First-principles data

Calculations on CsLiMnTe2 (I-4m2) (+1.6% biaxial strain in the (001) plane) with DFT-PBEsol (remark: not the ground state) yield a net moment of 1.00 μB per atom.

Calculations on Ta4MnCo intermetallic (I422) with DFT-HSE06 yield a lowest optical phonon at the zone centre (negative if imaginary) of -91.21 cm⁻¹.

With PET-OMAD-S (machine-learned potential), we obtain for niobium ruthenium germanide (NbRuGe) (P-6m2) an energy of formation of -0.42 eV per atom.

Calculations on strontium molybdenum oxide (SrMoO3) (C2/m) with BEEF-vdW yield a density of states within about 0.4 eV of the Fermi level of 0.428 states/eV per atom.

Calculations on CoCuAl2 (Imm2) with PET-OMat-S (machine-learned potential) (remark: without LO-TO splitting) yield a top optical phonon of 384 cm⁻¹.

Calculations on ordered HgSi0.25Ge0.75Te (P3m1) (ε_biax = -2.25% in the (0001) plane, all other strains zero) with DFT-r2SCAN (remark: doubtful) yield an energy relative to the unstrained cell of 4.795 meV/atom.

With mBEEF, we obtain for Ge1 La1 P1 Ru2 (I4mm) a volume of 17.5 Å³ per atom.

With DFT-r2SCAN, we obtain for Ge1 O6 Si2 (Cc) a density of 3.205 g/cm³, a mean distance to the nearest neighbour of 1.630 Å, a lattice constant a of 13.93 Å, a lattice constant b of 4.906 Å, a lattice constant c of 8.710 Å and a β of the conventional cell of 128.5 °.